According to GGA-PBEsol, V4AuAlGe2 (P-6m2) has a volume of 14.3 A^3/atom.
At the SCAN+rVV10 level, ordered NaIn0.5Ga0.5Te2 (I-42m, tetragonal) shows a volume of 35.4 A^3/atom.